Calculated properties

DFT-PBEsol gives a (110)-oriented slab of ZnNaK2F6 (thickness of about 9 Å, with substitution of the outermost F by Cl) a computed energy gap of 0.00 eV.
DFT-PBEsol predicts that BeMgSi2As3P (P1) has a computed energy gap of 1.00 eV.
TASK predicts that Sn2Cd2PAs3 (C2) has a computed energy gap of 0.61 eV.
hybrid DFT (HSE06) gives a (110) film of MgRuGa (about 14 Å thick, with In for the outermost Ga) a computed energy gap of 0.00 eV.
PBEsol+DMFT gives Ir2FeTi3 (P4/mmm) a computed energy gap of 0.00 eV.
HISS gives a two-dimensional crystal of Ac2SiBr2 (P-3m1) (layer count 2) a computed energy gap of 1.02 eV.
HISS predicts that the (100) surface of Ga4AlN3P2 (C2) (11.5 Å film) has a computed energy gap of 1.41 eV.
DFT-PBEsol predicts that the (100) surface of anti-ThCr2Si2-type BiGd2O2 (3.9 Å thick film) has a computed energy gap of 0.00 eV.
HSE03 gives Cu4AgPtNi2 (Pmm2) a computed energy gap of 0.00 eV.
hybrid DFT (HSE06) gives scheelite-type lutetium orthophosphate a computed energy gap of 7.83 eV. As measured, LuPO4 (I41/amd) has a band gap of 8.27 eV (approximate).
WC predicts that a two-dimensional crystal of PbZrHf2S4Te4 has a computed energy gap of 0.00 eV.
hybrid DFT (HSE06) gives the (001) surface of ScSeS (C2/m) (15.1 Å thick film) a computed energy gap of 1.59 eV.
HSE12s predicts that AuPdNiTa (F222) has a computed energy gap of 0.00 eV.
hybrid DFT (HSE06) predicts that the (010) surface of TaRu (Cmmm) (10.1 Å film) has a computed energy gap of 0.00 eV.
GW (G0W0@r²SCAN) gives Bi2CaF8 (I4/mmm) a computed energy gap of 6.02 eV.
hybrid DFT (HSE06) predicts that Ge2SnSi3C6 (P1) has a computed energy gap of 1.00 eV.
hybrid DFT (HSE06) predicts that a (001)-oriented slab of ferrous fluoride (thickness of about 10 Å, with substitution of the outermost F by Br) has a computed energy gap of 3.12 eV.
HSE12s gives the (010) surface of SbAlTe3 (P21/m) (4.0 Å thick film) a computed energy gap of 2.25 eV.
DD-r²SCANH predicts that AgScSrSSe2 (Cmcm) has a computed energy gap of 2.04 eV.
MGGAC gives Fe2Si8As3P5 (P1) a computed energy gap of 1.54 eV.
mTASK predicts that the (001) surface of SnHfO4 (P2/c) (10.5 Å thick film) has a computed energy gap of 4.21 eV.
DFT (r2SCAN) predicts that the (001) surface of Ga4Rh (P-421c) (6.5 Å thick film) has a computed energy gap of 0.00 eV.
hybrid DFT (HSE06) gives TiCsO6I (C2) a computed energy gap of 3.68 eV.
rev-vdW-DF2 gives a two-dimensional crystal of Sb4SeTe5 (P2/m) (1 ML) a computed energy gap of 0.59 eV.
OFR2 gives the (110) surface of PtRh4Mg5 (P4/mmm) (8.7 Å thick film) a computed energy gap of 0.00 eV.
DFT (r2SCAN) predicts that Ga4Co2Fe (I4/mmm) (remark: doubtful) has a computed energy gap of 0.00 eV.
DFT-PBEsol gives La2Au2Cu3Pt (Cm) a computed energy gap of 0.00 eV.
evGW0@r²SCAN gives Bi2SSeTe (P21/m) a computed energy gap of 0.74 eV.
hybrid DFT (HSE06) gives NiK3CsO4 (Cm) a computed energy gap of 1.51 eV.
DFT (r2SCAN) gives the (110) surface of Sn3Te (P4/mmm) (9.2 Å thick film) a computed energy gap of 0.00 eV.
DFT-PBEsol predicts that the (100) surface of GeSc2Te4 (I-4m2) (8.7 Å film) has a computed energy gap of 0.48 eV.
hybrid DFT (HSE06) predicts that the (11-20) surface of Al4CoRhRu2 (R3m) (4.2 Å thick film) has a computed energy gap of 0.00 eV.